DFT results

formula, space group, theory, result
Ir2Ta9S6, P-62m, r2SCAN, free-carrier plasma energy without interband screening 1.86 eV; minimum Drude plasma frequency over polarization directions 0.84 eV; lowest plasmon energy ħω_pl 21.86 eV; solar absorptance at zero transmittance 49 %; luminous transmittance of a 10 nm thick film 24 %; hyperbolic bandwidth 0.00 eV
ordered Ge0.5Si0.5O2, P3_121, r2SCAN, shear modulus 35.3 GPa; elastic modulus (E) 83.0 GPa; Poisson ratio 0.18; ρ 3.50 g cm⁻³; bulk modulus −V(∂P/∂V) 42.0 GPa; elastic anisotropy index Aᵁ 0.58
alpha′-aluminum hydride, -, r2SCAN shifted to the HSE06 gap, refractive index extrapolated to infinite wavelength 1.86; electronic contribution to the dielectric constant 3.44; index of refraction at 589 nm 1.90; double refraction at long wavelengths 0.007; birefringence Δn at 589 nm 0.007; Abbe number V_d 26
NiRu2Pt2, I4/mmm, r2SCAN, ρλ along the worst axis 10.9 ×10⁻¹⁶ Ω m²; transport spin polarisation 10 %
RhPtP, Pcca, r2SCAN, Rh 4d PDOS at E_F (states/eV/Rh atom) 0.47; Pt 5d PDOS at E_F (states/eV/Pt atom) 0.29; P 3p PDOS at E_F (states/eV/P atom) 0.25
Bi7IrBr12, R-3m, r2SCAN+rVV10, energy above the ground-state hull 7 meV atom⁻¹; cohesive energy 2.82 eV/atom; ρ 6.50 g cm⁻³; E_form (SOC) -0.607 eV/atom
C12H8Cl5NO, P-1, r2SCAN+rVV10, electron effective mass m* 8.20 m_0
Ca3Cu2Zn4, C2/m, r2SCAN, plasma energy 4.71 eV; rms electron group velocity at E_F 5.69 ×10⁵ m/s; ρ_0λ product 13.9 ×10⁻¹⁶ Ω m²; minimum plasma frequency 4.37 eV; largest principal plasma frequency 4.99 eV; ρ × λ (best axis) 12.4 ×10⁻¹⁶ Ω m²